Crystal  Space group  Method  Result
In2SiS3  P-1  r²SCAN+rVV10  mean Bader basin volume (In) 28.1 Å³; mean Bader basin volume (Si) 5.6 Å³; mean Bader basin volume (S) 29.5 Å³
Ga4Fe2Zr3  C2/m, monoclinic  DFT-r2SCAN  mean Bader basin volume (Zr) 15.2 Å³; mean Bader basin volume (Fe) 15.5 Å³; mean Bader basin volume (Ga) 19.1 Å³